With finite-field PBEsol, we obtain for those unreacted O-H bonds that were held in place (2 per cell) around the step O-H* + O-HfI3* → (O)2HfI2* + HI (earlier: HfI4 binds at O-H and loses I as HI) on a-SiO$_2$ with 4.1 surface OH sites per nm² (1.5 nm² cell) (remark: not checked against measurements; one small patch, and a learned potential made the glass; the product may have lower forms; each bond is taken as a local mode) an integrated molar absorption coefficient summed over their IR stretching bands (after the step, field normal to the surface) of 16 km/mol.
Calculations on those unreacted Si-H bonds that were held in place (5 per cell) around the step Si-H* + Hf(NEt2)4 → Si-Hf(NEt2)3* + HNEt2 on H-saturated Si(100)-2×1 (two H per dimer, one on each Si) (1.2 nm² cell) with finite-field PBEsol (remark: not checked against measurements; the product may have lower forms; each bond is taken as a local mode) yield an integrated molar absorption coefficient summed over their IR stretching bands (after the step, field normal to the surface) of 46 km/mol.